First-principles data

Crystal & Space group & Method & Conduction-band effective mass [m0] \\
\hline
RbBaSbCl$_{6}$ & No. 149 & r2SCAN+rVV10 & 1.06 \\